compound & symmetry & case & functional & remark & ΔE_sub [eV] \\
\hline
tetragonal AgCd2AlTe4 & I-42m & P_{Te} defect, 1 out of 16 & r2SCAN meta-GGA & - & 1.44 \\
monoclinic Nb5W2Mo5 & C2/m & Ta_{Nb} defect (next to 6 Mo, 6 Nb and 2 W), 1 out of 15 & r2SCAN meta-GGA & - & -0.09 \\
hexagonal Ni2Si & P-62m & As_{Si} defect (11-fold site), 1 out of 9 & r2SCAN meta-GGA & - & 0.90 \\
rhombohedral SrRhZnIn & R3m & Ir_{Rh} defect, 1 out of 8 & DFT-LDA & doubtful: it includes the strain energy of another functional's geometry & 0.35 \\